First-principles data

According to r2SCAN+rVV10, free-standing Al2O3(010) (θ parent phase, C2/m, thickness of 10 cation layers) (Miller indices referred to a 11.8 × 2.9 × 5.6 Å cell, clean surface) (remark: not checked against measurements; the k-mesh can miss a band edge) has a χ (bulk CBM, two-surface average) of 2.94 eV.

According to G0W0@ωB97X-D3(BJ)//ωB97X-D3(BJ), gaseous CHF2O (name: difluoromethoxy radical) (remark: not checked against measurements) has an IE of occupied level 7, numbered from the top with degenerate levels merged of 16.9 eV, an IE of occupied level 8, numbered from the top with degenerate levels merged of 18.8 eV, an IE of occupied level 9, numbered from the top with degenerate levels merged of 19.3 eV, an IE of occupied level 10, numbered from the top with degenerate levels merged of 20.1 eV, an IE of occupied level 11, numbered from the top with degenerate levels merged of 20.2 eV and an IE of occupied level 12, numbered from the top with degenerate levels merged of 20.8 eV.